{"formula": "TlInGa2Se4", "sg": "I422, tetragonal", "xc": "r2SCAN", "V/N [Å^3/atom]": 26}